[PBEsol] Ag3Cu7 in Pmmm, (110) surface, 8.1 Å film: theoretical energy gap = 0.00 eV
[HSEsol] CsCl-type GdCu(110) surface, t_film = 9.7 Å: theoretical energy gap = 0.00 eV
[HSE06] Al2 O6 Sr1 Ti1(010) surface in C2/c, #15, t_film = 11.0 Å: theoretical energy gap = 4.07 eV
[HSE06] Ag5 Pt1(110) surface in P4/mmm, #123, t_film = 6.0 Å: theoretical energy gap = 0.00 eV
[HSE06] TiTaAl in P63/mmc, (10-10) surface, 11.8 Å film: theoretical energy gap = 0.00 eV
[HSE06] Al2 Co1 Rh1 in Fm3̄m, #225: theoretical energy gap = 0.00 eV
[HSE06] O3-sodium cobalt oxide(112̄0) surface in R3̄m, #166, t_film = 5.8 Å: theoretical energy gap = 3.03 eV
[HSE12s] Ge1 Mo1 Zr1(001) surface in Pnma, #62, t_film = 8.3 Å: theoretical energy gap = 0.00 eV
[TASK] Ca5 S4 Se1 in C2/m, #12: theoretical energy gap = 3.62 eV
[PBEsol] Mg1 Pd1 Rh1 Sc1(110) surface in F4̄3m, #216, t_film = 6.7 Å: theoretical energy gap = 0.00 eV
[r2SCAN] Sr2LiAgTe2F2 in P-4m2: theoretical energy gap = 2.47 eV
[r2SCAN+rVV10] B2 Co1 Mo2 in Immm, #71: theoretical energy gap = 0.00 eV